| Formula | Case | Method | Remark | Gallium-71 quadrupolar coupling C_Q [MHz] |
|---|---|---|---|---|
| amorphous In-Ga mixed oxide with a molar In-to-Ga ratio of 1:5 | Ga atom (bonded to 6 O at 1.93 to 2.04 Å), defect-free, quenched sample 7 | LAK on r2SCAN geometries | such values missed their lab check; a learned potential made the glass | -4.0 |